r²SCAN+D3(BJ)+SOC gives BaLi2AgZn (I4mm) a density of states within about 0.2 eV of the Fermi level of 0.498 states/eV per atom. DFT (PBEsol) gives CeCoGe3 (I4mm, No. 107) (+1% uniaxial strain along [100], other dimensions held) a density of states within about 0.2 eV of the Fermi level of 1.316 states/eV per atom, an energy relative to the unstrained cell of 1.096 meV/atom and a uniaxial stress, positive in tension of 1.952 GPa. optB88-vdW gives Y2SiSe (P4/mmm, No. 123) a density of states within about 0.2 eV of the Fermi level of 0.210 states/eV per atom and a mean Fermi velocity of 5.354 10⁵ m/s. HISS predicts that 1T-palladium diselenide (+0.75% shear strain between [0001] and [1-100]) has a density of states within about 0.2 eV of the Fermi level of 0.257 states/eV per atom, a mean Fermi velocity of 4.505 10⁵ m/s, an energy relative to the unstrained cell of 0.088 meV/atom and a shear stress of 0.089 GPa. MS1 gives δ-AuSn a density of states within about 0.2 eV of the Fermi level of 0.309 states/eV per atom and a mean Fermi velocity of 11.41 10⁵ m/s. DFT (r2SCAN) gives La2RuPd (P4/mmm, No. 123) a density of states within about 0.2 eV of the Fermi level of 0.286 states/eV per atom, a Drude plasma energy (mean over directions) of 3.300 eV, a Drude plasma energy (in the basal plane) of 3.225 eV, a Drude plasma energy (along c) of 3.446 eV, a resistivity times mean free path, ρλ (mean over directions) of 30.02 10⁻¹⁶ Ω m² and a resistivity times mean free path, ρλ (in the basal plane) of 31.61 10⁻¹⁶ Ω m². hybrid DFT (HSE06) predicts that Cu3AgIn (Cm, No. 8) has a density of states within about 0.2 eV of the Fermi level of 0.226 states/eV per atom. DFT (PBEsol) predicts that HfPtCu2 (P4/mmm, No. 123) has a density of states within about 0.2 eV of the Fermi level of 0.910 states/eV per atom, a mean Fermi velocity of 3.200 10⁵ m/s, a shear modulus (Hill average) of 32.90 GPa, a Young's modulus (Hill average) of 92.85 GPa, an elastic constant C11 of 226.6 GPa and an elastic constant C12 of 194.0 GPa. OFR2 gives BaHgSn (P-6m2, No. 187) a density of states within about 0.2 eV of the Fermi level of 0.389 states/eV per atom and a mean Fermi velocity of 2.971 10⁵ m/s. HSEsol+SOC gives CuInSb (P3m1, No. 156) (on the lattice of AuInSb) a density of states within about 0.2 eV of the Fermi level of 0.408 states/eV per atom and a mean Fermi velocity of 10.18 10⁵ m/s. DFT (r2SCAN) predicts that PbGeAs2 (I-42d, No. 122) (on the lattice of CdGeAs2) has a density of states within about 0.2 eV of the Fermi level of 0.320 states/eV per atom. HSE06+D3(BJ) gives W2C3 (P63/mmc) a density of states within about 0.2 eV of the Fermi level of 0.123 states/eV per atom.